First-principles data

Within r2SCAN+rVV10, VCoSe2 [P-4m2, no. 115] is found to have a site moments (Co) of 1.73 μB, a site moments (V) of -1.55 μB and a site moments (Se) of 0.08 μB. Within r2SCAN with HSE06 band edges, interstitial Cu in wurtzite BeO [P63mc] (remark: further charges may be stable) is found to have a unpaired electrons (charge +3) of 2, a unpaired electrons (charge +2) of 1, a unpaired electrons (charge +1) of 0.00, a unpaired electrons (charge 0) of 1 and a unpaired electrons (charge -1) of 0.00.